Simulation summary

With hybrid DFT (HSE06), we obtain for B2 CoGa (Pm3̄m, #221) a calculated band gap of 0.00 eV.
Calculations on tetragonal YScN₂ (P4/nmm, #129) (superlattice period 2 + 2) with PET-OMat-S (machine-learned potential) yield a formation energy from the elements of -1.82 eV atom⁻¹.
With hybrid DFT (HSE06), we obtain for Sr2GaNbO6 (Fm-3m) a directional harmonic mean hole mass ⟨1/mh*⟩⁻¹ of 1.172 mₑ.
With MVS, we obtain for hexagonal ZrPd₂Zn (P6₃/mmc, #194) a density of electronic states g(E) within roughly 0.4 eV on either side of the Fermi level of 0.551 states/eV per atom.